Relaxed structures from a DFT study of interstitial H near the interface of SiO2 on GaN(1-100)

They can include metastable forms and reference structures, such as a clean host or a free molecule. Learned potentials proposed many of the starting structures, and made any amorphous part.

A periodic cell (Ga80H5N80O70Si35, net moment 1 μB), relaxed in HSE06:
270
Lattice="12.7344 0 0 0 10.3688 0 -0.7418 0.9081 25.2844" pbc="T T T"
N 10.868 4.687 0.436
N 4.517 4.965 0.54
Ga 10.88 2.711 0.608
Ga 1.377 8.043 0.615
N 1.457 10.024 0.611
Ga 1.291 2.796 0.705
N 7.681 4.582 0.693
N 1.329 4.764 0.708
Ga 10.916 7.921 0.671
Ga 7.742 7.978 0.707
N 10.854 9.871 0.659
Ga 4.551 8.072 0.841
Ga 7.771 2.673 0.914
N 7.726 9.944 0.907
N 4.638 10.015 0.871
H 5.483 2.337 1.348
Ga 12.513 0.223 1.515
Ga 12.437 5.432 1.507
N 2.932 2.246 1.609
N 12.454 2.168 1.611
Ga 9.311 5.34 1.555
Ga 6.116 5.378 1.626
Ga 2.935 5.501 1.589
N 9.338 7.284 1.649
N 12.534 7.38 1.605
Ga 9.357 0.193 1.738
Ga 2.987 0.317 1.688
N 9.406 2.136 1.749
N 6.156 7.343 1.699
N 2.908 7.435 1.671
Ga 6.194 0.166 1.875
N 6.272 2.086 1.929
Ga 12.498 2.814 3.439
Ga 2.975 2.853 3.429
N 2.961 4.811 3.419
N 9.335 4.754 3.428
N 12.485 4.778 3.373
Ga 12.524 8.002 3.441
N 12.525 9.964 3.392
Ga 9.367 2.803 3.539
N 6.135 4.778 3.482
Ga 2.933 8.027 3.504
Ga 6.157 7.957 3.544
Ga 9.345 7.951 3.482
N 9.351 9.911 3.54
N 2.965 9.984 3.495
Ga 6.156 2.84 3.65
N 6.157 9.902 3.651
Ga 1.346 5.419 4.341
Ga 10.961 0.211 4.397
Ga 1.357 0.252 4.372
N 1.368 2.208 4.366
N 4.526 2.192 4.44
N 10.954 2.167 4.433
Ga 4.531 5.426 4.396
Ga 7.755 5.399 4.391
Ga 10.93 5.407 4.363
N 7.761 7.339 4.438
N 1.353 7.373 4.417
N 4.526 7.37 4.429
N 10.951 7.357 4.404
Ga 4.537 0.234 4.458
Ga 7.774 0.207 4.477
N 7.779 2.168 4.476
Ga 1.366 2.827 6.208
N 1.36 4.784 6.194
N 4.551 4.783 6.236
N 7.754 4.77 6.238
N 10.929 4.774 6.214
Ga 10.952 7.997 6.246
N 1.367 9.967 6.214
N 10.949 9.95 6.237
Ga 4.541 2.828 6.264
Ga 7.767 2.817 6.292
Ga 10.938 2.818 6.253
Ga 1.367 8.01 6.253
Ga 4.54 8.006 6.269
Ga 7.755 7.992 6.271
N 7.76 9.944 6.296
N 4.541 9.958 6.277
N 2.947 2.186 7.147
Ga 2.946 5.423 7.139
N -0.21 2.184 7.158
N 6.152 2.184 7.165
N 9.356 2.179 7.2
Ga 6.156 5.413 7.152
Ga 9.349 5.409 7.162
Ga 12.515 5.416 7.151
N -0.2 7.369 7.209
N 2.947 7.376 7.206
N 6.14 7.365 7.172
N 9.362 7.36 7.168
Ga -0.205 10.596 7.162
Ga 2.944 10.599 7.165
Ga 6.145 10.594 7.167
Ga 9.364 10.592 7.172
Ga -0.222 2.826 8.984
Ga 2.958 2.827 8.969
Ga 6.16 2.829 8.994
Ga 9.343 2.824 9.033
N -0.222 4.784 8.996
N 2.951 4.786 8.973
N 6.166 4.783 8.994
N 9.35 4.774 9.005
Ga 6.139 8.004 9.01
Ga 9.369 8.005 8.996
N -0.205 9.956 8.995
N 2.953 9.961 8.994
N 6.142 9.955 8.989
N 9.354 9.96 9.002
Ga -0.181 8.007 9.061
Ga 2.953 8.015 9.061
N 1.369 2.17 9.867
N 4.562 2.176 9.87
N 10.937 2.192 9.948
Ga 1.369 5.446 9.911
Ga 4.554 5.43 9.877
Ga 7.764 5.396 9.939
N 7.761 7.349 9.865
Ga 1.378 10.572 9.94
Ga 4.547 10.584 9.911
Ga 7.735 10.614 9.877
Ga 10.947 10.6 9.915
N 7.736 2.202 9.955
Ga 10.928 5.403 9.955
N 4.546 7.381 9.984
N 10.953 7.358 9.958
N 1.399 7.391 10.084
Ga 1.377 2.863 11.643
Ga 7.771 8.027 11.648
Ga 4.553 2.837 11.668
N 1.362 4.826 11.722
N 4.561 4.794 11.68
N 4.53 9.95 11.73
N 10.95 9.947 11.729
N 7.72 9.971 11.675
Ga 7.713 2.825 11.816
Ga 10.943 2.841 11.784
N 7.787 4.768 11.8
N 10.906 4.79 11.81
Ga 4.574 8.015 11.848
Ga 10.958 7.999 11.778
N 1.384 9.925 11.763
Ga 1.41 8.005 12.019
N 2.951 2.221 12.523
N -0.162 2.141 12.622
N 9.338 2.139 12.641
N 6.249 7.324 12.611
N 9.32 7.417 12.65
Ga 9.324 10.574 12.592
N 6.092 2.13 12.725
Ga 2.985 5.402 12.658
Ga 6.146 5.368 12.653
Ga -0.202 10.54 12.696
Ga 6.133 10.536 12.666
Ga 2.96 10.608 12.719
Ga -0.213 5.364 12.752
Ga 9.341 5.437 12.813
N -0.242 7.319 12.915
N 3.102 7.36 13.107
H 9.364 2.406 13.625
Si 0.045 2.76 14.25
Si 2.9 2.854 14.165
O 2.893 4.438 14.159
O 5.988 4.396 14.179
O 6.096 9.526 14.186
O 9.159 9.768 14.188
H 2.88 10.275 14.201
Si 5.76 2.828 14.33
O -0.177 4.339 14.253
Si 6.373 7.957 14.254
Si 9.216 8.175 14.255
O -0.229 9.612 14.27
Si 12.148 8.076 14.519
O 9.456 5.061 14.597
O 1.514 2.296 14.786
O 4.278 2.342 14.82
O 5.213 7.067 14.944
Si 3.638 7.477 14.885
O 7.829 7.597 14.89
O 10.603 7.754 14.938
O 11.659 1.942 15.072
O 6.678 2.156 15.441
O 3.704 8.915 15.673
O 0.155 7.398 15.773
O 2.85 6.455 15.851
Si 9.347 4.741 16.166
O 7.888 4.162 16.51
Si 11.372 2.343 16.605
O 10.369 3.57 16.595
Si 7.269 2.726 16.827
O 8.257 1.52 17.168
O 0.031 2.803 17.266
O 9.599 5.894 17.269
Si 3.903 9.179 17.276
O 10.794 1.084 17.429
Si 0.093 7.605 17.391
Si 2.785 6.436 17.482
O 0.394 9.181 17.595
O 2.796 10.309 17.619
O 1.247 6.612 17.944
O 3.627 7.732 17.959
O 5.286 9.645 18.006
O 6.285 2.982 18.062
Si 9.376 1.103 18.209
O 3.418 5.124 18.173
O 11.483 7.293 18.206
Si 1.444 10.029 18.464
Si 10.117 6.551 18.645
Si 0.435 2.56 18.808
O 9.062 10.032 18.784
O 0.831 1.021 19.019
O 1.633 3.524 19.164
O 8.949 7.53 19.169
O 9.419 2.228 19.37
O 4.135 2.82 19.366
Si 3.109 4.053 19.356
Si 5.721 2.586 19.51
Si 5.643 9.876 19.597
O 1.845 9.091 19.689
O 6.041 1.051 19.832
O 11.948 2.962 19.759
Si 8.578 8.934 19.846
O 10.427 5.609 19.95
O 6.964 9.029 20.044
Si 10.617 2.397 20.448
O 4.336 9.586 20.53
O 6.352 3.457 20.726
O 3.191 4.691 20.832
O 3.32 7.253 20.799
Si 2.935 8.803 20.816
O 10.953 0.922 20.976
O 8.175 5.309 21.198
O 5.517 5.891 21.201
O 9.451 9.139 21.212
Si 9.778 5.077 21.346
O 10.116 3.5 21.506
Si 6.682 4.808 21.543
Si 3.917 5.955 21.482
O 12.087 8.977 21.789
Si 10.754 9.92 21.805
O 2.103 9.111 22.157
O 10.364 5.761 22.727
Si 0.621 9.256 22.799
O 3.511 5.952 23.062
O 0.393 10.842 23.113
O 6.622 4.678 23.166
O 10.578 10.431 23.323
O 8.237 10.975 23.828
O 2.647 1.12 23.918
O 8.266 6.549 23.943
O 5.445 11.078 23.921
Si 9.869 6.444 24.122
O 5.661 6.876 24.126
O 0.575 8.404 24.165
Si 9.757 1.012 24.299
Si 1.059 1.303 24.29
Si 6.874 5.844 24.251
Si 4.06 6.794 24.328
O 10.075 2.578 24.384
O 0.583 2.823 24.375
O 10.416 7.907 24.393
O 3.56 8.29 24.464
H 7.087 8.704 24.48
Si 6.901 1.136 24.552
Si 4.087 1.336 24.584
O 7.072 2.704 24.648
O 4.341 2.912 24.746
H 0.614 5.996 25.024
Ga 3.05 4.097 25.201

A periodic cell (Ga80H5N80O70Si35, charge -1), relaxed in HSE06:
270
Lattice="12.7344 0 0 0 10.3688 0 -0.7418 0.9081 25.2844" pbc="T T T"
N 10.881 4.717 0.413
N 1.47 9.949 0.509
Ga 10.891 2.734 0.585
N 4.591 4.857 0.618
Ga 1.393 8.007 0.582
Ga 1.414 2.779 0.686
N 7.715 4.617 0.699
N 1.398 4.741 0.667
Ga 7.738 8.028 0.719
Ga 10.944 7.956 0.674
N 10.872 9.903 0.666
Ga 4.622 2.893 0.784
Ga 4.533 8.086 0.826
N 4.588 10.034 0.848
Ga 7.739 2.694 0.944
N 7.698 9.992 0.926
N 12.477 2.237 1.548
Ga 12.484 5.406 1.474
Ga 12.635 0.267 1.567
Ga 9.34 5.37 1.551
Ga 2.974 5.46 1.595
N 9.345 7.316 1.642
N 12.551 7.352 1.59
Ga 9.366 0.209 1.732
Ga 2.869 0.316 1.75
N 9.402 2.157 1.731
N 3.034 2.294 1.655
Ga 6.171 5.436 1.656
N 2.917 7.396 1.675
N 6.154 7.377 1.698
Ga 6.125 0.267 1.841
N 6.126 2.208 1.833
H 1.38 0.902 2.5
Ga 12.525 2.812 3.408
N 2.979 4.806 3.444
N 9.347 4.766 3.422
N 12.504 4.78 3.36
Ga 12.523 7.971 3.433
N 12.458 9.897 3.426
Ga 2.965 2.846 3.492
Ga 9.378 2.812 3.522
N 6.159 4.794 3.496
Ga 2.954 7.992 3.51
Ga 6.16 7.997 3.533
Ga 9.353 7.968 3.477
N 3.038 9.909 3.549
N 9.341 9.924 3.538
Ga 6.15 2.843 3.605
N 6.163 9.945 3.619
Ga 1.361 0.265 4.257
Ga 1.356 5.411 4.346
Ga 10.95 0.203 4.397
N 1.362 2.242 4.421
N 10.967 2.169 4.416
Ga 4.555 5.427 4.406
Ga 7.771 5.415 4.391
Ga 10.945 5.402 4.351
N 10.945 7.341 4.407
N 1.357 7.355 4.419
N 4.557 7.361 4.443
N 7.764 7.359 4.432
Ga 4.556 0.227 4.471
Ga 7.771 0.224 4.456
N 4.542 2.191 4.462
N 7.778 2.185 4.456
Ga 1.367 2.839 6.234
Ga 10.949 2.819 6.235
N 1.368 4.796 6.213
N 7.765 4.781 6.24
N 10.94 4.776 6.212
Ga 1.373 8.032 6.233
Ga 10.957 8.003 6.235
N 1.371 9.983 6.187
N 10.944 9.956 6.248
Ga 4.553 2.832 6.271
Ga 7.77 2.826 6.272
N 4.563 4.786 6.252
Ga 4.55 8.014 6.268
Ga 7.761 8.005 6.261
N 4.56 9.963 6.299
N 7.762 9.957 6.288
Ga 2.954 5.436 7.138
Ga 12.522 5.429 7.147
Ga -0.191 10.6 7.138
Ga 2.94 10.604 7.143
N 2.957 2.192 7.16
N 6.167 2.193 7.173
N 9.36 2.189 7.19
N 12.521 2.188 7.169
Ga 6.167 5.423 7.151
Ga 9.361 5.416 7.153
N -0.194 7.38 7.207
N 2.953 7.387 7.205
N 6.153 7.373 7.178
N 9.367 7.367 7.167
Ga 6.156 10.604 7.17
Ga 9.364 10.601 7.165
Ga -0.221 2.834 8.981
Ga 2.966 2.835 8.969
Ga 6.169 2.839 8.992
Ga 9.348 2.833 9.02
N -0.218 4.793 8.998
N 2.959 4.795 8.979
N 6.175 4.793 9
N 9.357 4.783 9.004
Ga -0.176 8.019 9.049
Ga 6.147 8.014 9.006
Ga 9.374 8.014 8.987
N -0.2 9.966 8.99
N 2.958 9.972 8.991
N 6.151 9.964 8.998
N 9.355 9.97 9.003
Ga 2.958 8.027 9.05
N 1.373 2.18 9.867
N 4.571 2.186 9.874
N 10.937 2.201 9.947
Ga 4.561 5.441 9.874
Ga 7.773 5.406 9.935
Ga 10.934 5.413 9.949
Ga 1.374 5.455 9.906
N 7.768 7.358 9.868
Ga 1.382 10.582 9.928
Ga 4.551 10.593 9.903
Ga 7.742 10.624 9.878
Ga 10.953 10.609 9.904
N 7.745 2.212 9.958
N 4.552 7.391 9.984
N 10.958 7.368 9.954
N 1.404 7.4 10.082
Ga 1.38 2.873 11.637
Ga 7.777 8.037 11.645
Ga 4.558 2.847 11.666
N 1.365 4.836 11.72
N 4.566 4.804 11.681
N 4.535 9.96 11.729
N 7.726 9.981 11.68
N 10.953 9.956 11.725
Ga 7.719 2.835 11.813
Ga 10.944 2.85 11.777
N 7.792 4.778 11.803
N 10.91 4.799 11.808
Ga 4.579 8.025 11.841
Ga 10.962 8.008 11.769
N 1.389 9.934 11.759
Ga 1.413 8.014 12.005
N 2.954 2.23 12.521
N -0.16 2.15 12.617
N 9.342 2.149 12.643
N 6.255 7.335 12.611
N 9.326 7.427 12.65
Ga 9.331 10.584 12.589
N 6.096 2.142 12.728
Ga -0.209 5.371 12.747
Ga 2.988 5.411 12.653
Ga 6.151 5.378 12.65
Ga -0.197 10.548 12.688
Ga 6.136 10.547 12.663
Ga 2.963 10.617 12.713
Ga 9.347 5.445 12.811
N -0.238 7.326 12.907
N 3.108 7.368 13.105
H 9.371 2.418 13.626
Si 0.044 2.766 14.244
Si 2.898 2.863 14.159
O 2.889 4.447 14.154
O 5.989 4.409 14.181
O 6.101 9.538 14.187
O 9.17 9.778 14.188
H 2.883 10.29 14.197
Si 5.758 2.84 14.329
O -0.18 4.345 14.251
Si 6.379 7.969 14.252
Si 9.223 8.186 14.252
O -0.224 9.618 14.265
Si 12.153 8.081 14.508
O 9.462 5.062 14.597
O 1.513 2.305 14.783
O 4.275 2.355 14.819
O 5.219 7.081 14.945
Si 3.642 7.482 14.878
O 7.835 7.61 14.889
O 10.61 7.762 14.937
O 11.658 1.941 15.062
O 6.668 2.167 15.447
O 3.697 8.917 15.673
O 2.86 6.452 15.841
O 0.165 7.392 15.756
Si 9.357 4.737 16.165
O 7.896 4.162 16.509
Si 11.369 2.324 16.599
O 10.379 3.564 16.593
Si 7.269 2.73 16.83
O 8.255 1.519 17.155
O 0.03 2.757 17.27
O 9.607 5.892 17.265
Si 3.904 9.171 17.276
O 10.78 1.063 17.412
Si 0.103 7.596 17.373
Si 2.794 6.424 17.471
O 0.404 9.172 17.575
O 2.799 10.301 17.63
O 1.254 6.599 17.926
O 3.638 7.718 17.952
O 5.287 9.639 17.998
O 6.301 2.985 18.077
Si 9.37 1.11 18.206
O 3.423 5.11 18.16
O 11.491 7.293 18.187
Si 1.449 10 18.471
Si 10.123 6.561 18.636
Si 0.441 2.523 18.812
O 9.032 10.056 18.802
O 0.824 0.982 19.041
O 1.657 3.477 19.119
O 8.956 7.549 19.143
O 9.432 2.264 19.337
O 4.162 2.832 19.389
Si 3.112 4.045 19.351
Si 5.744 2.58 19.529
Si 5.631 9.865 19.596
O 1.854 9.025 19.663
O 6.044 1.036 19.827
O 11.967 2.949 19.768
Si 8.562 8.935 19.847
O 10.437 5.63 19.944
O 6.945 9.005 20.036
Si 10.613 2.41 20.44
O 4.316 9.581 20.514
O 6.399 3.426 20.746
O 3.135 4.694 20.816
Si 2.928 8.775 20.823
O 3.352 7.238 20.856
O 10.905 0.924 20.955
O 8.174 5.328 21.161
O 5.491 5.822 21.224
O 9.418 9.139 21.217
Si 9.776 5.101 21.339
O 10.116 3.522 21.489
Si 3.895 5.907 21.527
Si 6.701 4.792 21.556
O 12.045 8.979 21.764
Si 10.721 9.931 21.806
O 2.062 9.094 22.129
O 10.352 5.789 22.716
Si 0.582 9.26 22.775
O 3.483 5.849 23.096
O 0.355 10.855 23.053
O 6.706 4.682 23.174
O 10.543 10.453 23.312
O 2.657 0.893 23.81
O 8.269 6.607 23.933
O 8.219 11.024 23.854
O 5.434 11.066 23.919
Si 9.872 6.486 24.117
O 5.639 6.827 24.114
O 0.541 8.381 24.122
Si 1.113 1.248 24.237
Si 9.752 1.035 24.318
Si 6.902 5.861 24.259
O 10.059 2.606 24.359
O 0.792 2.809 24.374
Si 4.05 6.656 24.372
O 10.417 7.948 24.38
Si 4.029 1.301 24.523
O 4.099 2.896 24.534
O 3.5 8.135 24.528
H 7.043 8.722 24.492
Si 6.868 1.163 24.567
O 6.968 2.737 24.665
H 0.685 5.997 24.991

A periodic cell (Ga80H5N80O70Si35, charge -1), relaxed in HSE06:
270
Lattice="12.7344 0 0 0 10.3688 0 -0.7418 0.9081 25.2844" pbc="T T T"
N 10.89 4.694 0.42
Ga 10.902 2.715 0.598
N 4.562 4.91 0.565
Ga 1.39 8.022 0.599
N 10.851 9.874 0.645
N 1.445 9.999 0.582
Ga 1.383 2.766 0.674
N 7.698 4.597 0.697
N 1.391 4.726 0.682
Ga 10.928 7.921 0.663
Ga 7.742 7.995 0.696
Ga 4.556 8.056 0.803
N 4.623 9.999 0.847
Ga 7.752 2.673 0.933
N 7.719 9.954 0.89
Ga 4.591 2.909 0.995
Ga 12.521 0.232 1.49
Ga 9.324 5.347 1.549
Ga 12.485 5.408 1.481
N 12.492 2.178 1.576
Ga 2.98 5.464 1.598
N 9.345 7.296 1.637
N 12.547 7.363 1.59
Ga 2.966 0.237 1.693
Ga 9.348 0.207 1.721
N 2.882 2.137 1.666
N 9.423 2.149 1.733
Ga 6.134 5.41 1.655
N 2.918 7.415 1.663
N 6.164 7.363 1.691
Ga 6.174 0.215 1.846
N 6.222 2.104 1.845
H 4.543 3.629 2.532
Ga 12.527 2.814 3.415
Ga 3.039 2.884 3.44
N 9.353 4.767 3.423
N 12.491 4.78 3.358
Ga 12.53 8.012 3.422
N 12.531 9.974 3.374
Ga 9.365 2.812 3.525
N 6.199 4.833 3.523
N 2.909 4.861 3.468
Ga 2.938 8 3.499
Ga 6.164 7.973 3.53
Ga 9.352 7.973 3.468
N 9.353 9.93 3.527
N 2.965 9.951 3.51
Ga 6.105 2.864 3.565
N 6.157 9.914 3.628
Ga 10.942 5.416 4.343
Ga 7.764 0.238 4.45
Ga 10.966 0.227 4.375
Ga 1.367 0.264 4.361
N 1.381 2.216 4.371
N 10.966 2.181 4.415
Ga 1.322 5.441 4.354
Ga 4.543 5.422 4.382
Ga 7.789 5.426 4.403
N 1.34 7.392 4.422
N 4.538 7.372 4.429
N 7.779 7.369 4.435
N 10.958 7.369 4.391
Ga 4.543 0.224 4.457
N 4.544 2.156 4.495
N 7.769 2.192 4.454
Ga 1.371 2.835 6.197
Ga 10.945 2.831 6.232
N 1.354 4.793 6.209
N 4.559 4.786 6.24
N 7.771 4.785 6.249
N 10.937 4.789 6.206
Ga 1.369 8.027 6.246
Ga 10.957 8.01 6.228
N 1.369 9.981 6.215
N 10.954 9.964 6.224
Ga 4.556 2.828 6.272
Ga 7.766 2.829 6.262
Ga 4.546 8.007 6.26
Ga 7.762 8.015 6.257
N 4.547 9.953 6.287
N 7.763 9.964 6.282
Ga 2.951 5.428 7.128
Ga 6.165 5.422 7.141
Ga 12.516 5.429 7.149
Ga -0.203 10.611 7.149
N -0.21 2.196 7.156
N 2.948 2.196 7.155
N 6.169 2.194 7.176
N 9.361 2.196 7.187
Ga 9.36 5.423 7.155
N -0.199 7.382 7.208
N 2.949 7.382 7.203
N 6.151 7.374 7.169
N 9.37 7.376 7.162
Ga 2.951 10.611 7.155
Ga 6.151 10.606 7.156
Ga 9.366 10.609 7.151
Ga -0.22 2.839 8.973
Ga 2.961 2.839 8.963
Ga 6.169 2.842 8.989
Ga 9.347 2.837 9.015
N -0.221 4.797 8.999
N 2.955 4.798 8.973
N 6.172 4.796 8.994
N 9.358 4.788 9.005
Ga -0.18 8.021 9.05
Ga 2.957 8.026 9.048
Ga 6.145 8.016 8.996
Ga 9.374 8.02 8.982
N -0.203 9.97 8.99
N 2.957 9.971 8.993
N 6.148 9.966 8.987
N 9.357 9.976 8.991
N 1.37 2.182 9.864
N 4.567 2.188 9.867
N 10.938 2.205 9.941
Ga 4.559 5.442 9.867
Ga 7.77 5.41 9.928
Ga 10.932 5.417 9.95
Ga 1.373 5.458 9.902
N 7.767 7.363 9.859
Ga 1.381 10.585 9.928
Ga 4.552 10.596 9.899
Ga 7.74 10.628 9.866
Ga 10.949 10.614 9.902
N 7.745 2.215 9.954
N 4.551 7.393 9.977
N 10.956 7.372 9.953
N 1.402 7.403 10.079
Ga 1.379 2.877 11.633
Ga 7.775 8.041 11.637
Ga 4.556 2.851 11.658
N 1.364 4.84 11.717
N 4.564 4.808 11.675
N 4.534 9.963 11.724
N 7.724 9.985 11.669
N 10.952 9.96 11.723
Ga 7.719 2.839 11.806
Ga 10.945 2.854 11.771
N 7.79 4.782 11.796
N 10.909 4.802 11.807
Ga 4.578 8.029 11.834
Ga 10.96 8.013 11.767
N 1.387 9.938 11.756
Ga 1.412 8.018 12.002
N 2.953 2.234 12.516
N -0.16 2.154 12.612
N 9.342 2.153 12.638
Ga 2.988 5.414 12.648
Ga 6.149 5.381 12.643
N 6.253 7.339 12.604
N 9.322 7.431 12.644
Ga 9.328 10.588 12.583
N 6.095 2.145 12.719
Ga -0.21 5.375 12.745
Ga -0.199 10.552 12.685
Ga 2.963 10.621 12.708
Ga 6.137 10.55 12.655
Ga 9.344 5.449 12.805
N -0.24 7.33 12.906
N 3.107 7.373 13.097
H 9.371 2.421 13.621
Si 0.045 2.77 14.239
Si 2.9 2.867 14.155
O -0.179 4.348 14.248
O 5.989 4.412 14.173
O 2.891 4.451 14.15
Si 6.377 7.972 14.245
Si 9.219 8.19 14.245
O 6.101 9.541 14.179
O 9.164 9.782 14.181
H 2.883 10.295 14.192
Si 5.76 2.843 14.319
O -0.226 9.622 14.262
Si 12.15 8.086 14.506
O 9.458 5.067 14.59
O 1.514 2.309 14.779
O 4.277 2.358 14.813
O 5.216 7.084 14.937
Si 3.64 7.489 14.869
O 7.832 7.613 14.883
O 10.606 7.768 14.932
O 11.658 1.942 15.053
O 6.675 2.169 15.432
O 3.699 8.924 15.663
O 2.85 6.463 15.829
O 0.157 7.398 15.757
Si 9.352 4.74 16.157
O 7.891 4.167 16.504
Si 11.365 2.326 16.588
O 10.368 3.56 16.58
Si 7.267 2.733 16.819
O 8.251 1.521 17.152
O 0.023 2.77 17.257
O 9.613 5.89 17.258
Si 3.902 9.176 17.267
O 10.779 1.064 17.401
Si 0.098 7.601 17.374
Si 2.789 6.43 17.459
O 0.401 9.176 17.577
O 2.797 10.306 17.618
O 1.25 6.603 17.922
O 3.632 7.724 17.942
O 5.286 9.64 17.992
O 6.288 2.988 18.056
O 3.422 5.111 18.135
Si 9.369 1.104 18.195
O 11.488 7.295 18.192
Si 1.447 10.012 18.463
Si 10.121 6.555 18.634
Si 0.437 2.537 18.799
O 9.039 10.042 18.779
O 0.824 0.998 19.025
O 1.648 3.496 19.109
O 8.948 7.538 19.138
O 9.43 2.245 19.338
Si 3.11 4.051 19.33
O 4.149 2.829 19.366
Si 5.733 2.586 19.509
Si 5.635 9.872 19.588
O 1.852 9.053 19.667
O 6.047 1.044 19.811
O 11.96 2.955 19.756
Si 8.567 8.931 19.834
O 10.432 5.62 19.941
O 6.951 9.016 20.029
Si 10.615 2.402 20.434
O 4.322 9.596 20.512
O 6.383 3.438 20.723
O 3.147 4.707 20.79
O 3.347 7.256 20.82
Si 2.932 8.794 20.818
O 10.926 0.92 20.953
O 8.172 5.321 21.163
O 5.496 5.843 21.198
O 9.438 9.131 21.196
Si 9.772 5.088 21.335
O 10.11 3.508 21.483
Si 6.69 4.797 21.543
Si 3.898 5.929 21.496
O 12.07 8.982 21.769
Si 10.736 9.921 21.794
O 2.077 9.119 22.134
O 10.358 5.768 22.712
Si 0.6 9.267 22.789
O 3.474 5.885 23.057
O 0.353 10.851 23.1
O 6.674 4.668 23.157
O 10.546 10.432 23.303
O 8.217 11.004 23.815
O 2.642 0.968 23.867
O 8.27 6.557 23.937
O 5.422 11.132 23.91
Si 9.872 6.451 24.117
O 5.643 6.825 24.09
O 0.558 8.4 24.141
Si 9.741 1.019 24.291
Si 1.089 1.288 24.263
O 0.7 2.831 24.343
Si 6.884 5.836 24.255
Si 4.045 6.684 24.337
O 10.084 2.581 24.368
O 10.417 7.917 24.374
Si 6.879 1.166 24.546
O 3.53 8.183 24.473
H 7.06 8.687 24.47
Si 4.035 1.364 24.561
O 7.053 2.732 24.645
O 4.093 2.947 24.68
H 0.685 5.972 25.002
